Computed values

At the r²SCAN level, Ga on Sb's site in zinc-blende GaSb (space group F-43m) (charge -2) shows a Ga Bader charge (one atom, 0.0 Å from the defect center) of 0.02 e, an average net Bader charge of 4 gallium atoms at a distance of 2.4 Å from the defect centre of 0.22 e and an average net Bader charge of 11 antimony atoms at a distance of 4.3 Å from the defect centre of -0.33 e.

At the r2SCAN on r2SCAN+rVV10 geometries level, a Ga atom (in GaHO; bonded to O, and to 3 O of the surface) of the adsorbed product of the step O-H* + O-Ga(OH)2* → (O)2Ga(OH)* + H2O (earlier: GaMe3 binds at O-H and loses Me as CH4, then H2O replaces the grafted group's Me with OH, releasing CH4 (twice)) on hydroxylated monoclinic HfO2(-111) surface (2.3 terminal OH/nm², 2.3 bridging OH/nm²) (adsorbate coverage of 0.76 per nm²) (remark: the product may have lower forms) shows an initial-state Bader charge of Ga (no core hole) of 1.81 e, a QTAIM charge of Ga in the presence of the core hole, including the hole's charge of 2.18 e and an increase in the adsorbate's Bader electron population with the core hole (an overestimate of the charge transfer) of 0.53.

According to r²SCAN, vacancy-mediated migration of gallium in TiSi2 (space group Cmcm, no. 63) (substituting for Si, with an Si vacancy partner, cell setting a < c < b) has a Bader charge on Ga at the saddle point of -0.18 e, a Ga magnetic moment at the saddle point of 0 μB, a relaxation volume ΔV_rel at the transition state of -2.6 Å3, a closest Ga-Si contact in the saddle-point configuration of 2.50 angstrom and a closest Ga-Ti contact in the saddle-point configuration of 2.68 angstrom.

According to r²SCAN, a molybdenum atom occupying an indium lattice site neighboring a gallium atom occupying an indium lattice site (Mo_In–Ga_In) in cubic In2O3 (charge +3, on the In site with 6 O at 2.13 to 2.23 Å, atom: Ga with 5 O at 1.94 to 2.06 Å, part of the defect) has a ground-state partial charge on gallium from Bader analysis of 1.93 e.

According to r²SCAN, vacancy-mediated migration of gallium in RuTi (space group Pm-3m, no. 221) (substituting for Ru, as a complex with a vacant Ru site) has a Bader charge on Ga at the saddle point of -0.86 e, a Ga magnetic moment at the saddle point of 0 μB, a relaxation volume ΔV_rel at the transition state of 3.4 Å3, a closest Ga-Ti contact in the saddle-point configuration of 2.68 angstrom and a closest Ga-Ru contact in the saddle-point configuration of 2.98 angstrom.

According to r²SCAN, a zinc atom occupying a gallium lattice site neighboring a tin atom occupying a gallium lattice site (Zn_Ga–Sn_Ga) in GaAs (in the q = 0 charge state) has an average net Bader charge of 4 gallium atoms at a distance of 5.3 Å from the defect centre of 0.67 e and a Ga Bader charge (one atom, 6.0 Å from the defect center) of 0.67 e.

According to r²SCAN, gallium in an interstitial position (Ga_i) in Ta5N6 (space group P63/mcm, no. 193) has a Bader charge on Ga of 1.67 e, a Ga site moment, m(Ga) of 0 μB, a trace of the relaxation volume tensor of 5.6 Å3 and a nearest Ga–N separation of 2.09 angstrom.

At the r²SCAN level, a scandium atom occupying a gallium lattice site neighboring a fluorine atom occupying a nitrogen lattice site (Sc_Ga–F_N) in GaN (in the q = 0 charge state) shows a Ga Bader charge (one atom, 3.7 Å from the defect center) of 1.60 e and a N Bader charge (one atom, 3.7 Å from the defect center) of -1.62 e.